First-principles data

| compound | case | method | remark | a_iso(¹¹⁵In) [MHz] | A_min(¹¹⁵In) (hyperfine principal value of smallest magnitude) [MHz] | intermediate-magnitude principal value of the ¹¹⁵In hyperfine tensor [MHz] | largest-magnitude principal value of the ¹¹⁵In hyperfine tensor [MHz] |
|---|---|---|---|---|---|---|---|
| amorphous InGaZnO4 quenched at 270 K/ps | In atom (neighbours O at 2.00, 2.05 and 2.23 Å; nearest metal In at 3.07 Å; 2.52 Å from the defect) with the most spin in its sphere at an O vacancy holding one H (charge 0; as H on metal; the missing O was bonded to 1 In and 3 Zn; nearest metals Zn at 1.9 Å, Zn at 2.1 Å, Zn at 2.3 Å, In at 2.5 Å and Ga at 3.7 Å) | DFT-r2SCAN | not checked against measurements; a learned potential made the glass; the structure isn't a minimum in HSE06; this method's Ga and In couplings were 30 to 70% too small in two measured radicals; the isotropic part lacks core polarization; this form is never the stable one in HSE06 | 5340 | 5234 | 5240 | 5545 |
| In-Zn-O in the amorphous phase (In:Zn at. ratio 5:1) | In atom (neighbours O at 2.06, 2.14, 2.18 and 2.24 Å; nearest metal In at 3.29 Å; 1.95 Å from the defect) with the most spin in its sphere at an O vacancy with one H 2.5 Å away (charge 0; as H on metal; the missing O was bonded to 3 In and 1 Zn; the metals nearest to the vacant site are In at 2.0 Å, In at 2.4 Å, In at 2.5 Å, In at 2.5 Å and Zn at 3.7 Å) | LAK on r²SCAN geometries | not checked against measurements; a learned potential made the glass; it may ionize in a larger cell; the isotropic part lacks core polarization; this form is never the stable one in HSE06 | 3497 | 3402 | 3407 | 3682 |
| amorphous mixed oxide of indium, gallium and zinc in the atomic proportions 5:1:6 | In atom (neighbours O at 2.03, 2.16, 2.17, 2.18, 2.25 and 2.36 Å; nearest metal In at 3.15 Å; 5.31 Å from the defect) at an O vacancy with one H 4.0 Å away (charge 0; as H on metal; the missing O was bonded to 4 Zn; the metals nearest to the vacant site are Zn at 1.7 Å, Zn at 1.9 Å, Zn at 2.0 Å, In at 2.5 Å and Zn at 3.2 Å) | DFT-r2SCAN | not checked against measurements; a learned potential made the glass; it may ionize in a larger cell; this method's Ga and In couplings were 30 to 70% too small in two measured radicals; the isotropic part lacks core polarization; this form is never the stable one in HSE06 | 102 | 100 | 100 | 106 |
| amorphous mixed oxide of indium, gallium and zinc in the atomic proportions 4:2:3 | In atom (neighbours O at 2.11, 2.13, 2.14, 2.15 and 2.18 Å; nearest metal Zn at 3.11 Å; 7.48 Å from the defect) at an O vacancy holding one H (charge 0; as H on metal; the missing O was bonded to 2 In and 1 Zn; nearest metals Zn at 1.8 Å, In at 1.8 Å, In at 3.3 Å, Ga at 3.5 Å and In at 3.5 Å) | LAK on r²SCAN geometries | not checked against measurements; a learned potential made the glass; it may ionize in a larger cell; the isotropic part lacks core polarization; this form is never the stable one in HSE06 | 96.0 | 93.0 | 94.0 | 102 |